Computed values

r2SCAN run on tetragonal intermetallic LiPd2Ag(112) (I4/mmm, #139) finished: work function Φ = 4.34 eV
r2SCAN run on monoclinic zirconium nickel germanide Zr3NiGe3(20-1) (C2/m, #12), without spin polarization finished: work function Φ = 3.32 eV